* WMoS<sub>3</sub>Te (No. 156), -3% isotropic strain within the (0001) plane: HSE06 calculated bandgap energy 1.02 eV
* lutetium indium gallium oxide (LuInGa<sub>2</sub>O<sub>6</sub>) (No. 164): WC calculated bandgap energy 1.69 eV
* tetragonal Al2InGaN4 (P4/mmm), at a pressure of 4 GPa: HSE06@PBE calculated bandgap energy 2.50 eV
* Ga<sub>3</sub>AsP<sub>2</sub>O<sub>12</sub> (No. 5): PBEsol calculated bandgap energy 3.82 eV